[HSE06] baddeleyite-type hafnium oxide, hafnium-site calcium adjacent to oxygen-site sulfur, charge -1, spin 1/2, on the O site with 3 Hf at a mean 2.08 Å, about C1 symmetry, nucleus: O with 2 Hf at 1.97 to 2.03 Å and 1 Ca at 2.22 Å, 3.11 Å from the atom with the most spin (remark: this charge is never the stable one): p-orbital spin population in the atom's PAW sphere = 0.013 electrons
[HSE06] monoclinic zirconia, zirconium-site platinum, charge +1, spin 1/2, about C1 symmetry, nucleus: O with 3 Zr at 2.05 to 2.19 Å, 2.79 Å from the atom with the most spin: p-orbital spin population in the atom's PAW sphere = 0.025 electrons
[HSE06] α-Al2O3 in R-3c, Cl on O's site next to Ga on Al's site, charge +2, spin 1/2, about C1 symmetry, nucleus: O with 3 Al at 1.86 to 2.01 Å, with the most spin: p-orbital spin population in the atom's PAW sphere = 0.507 electrons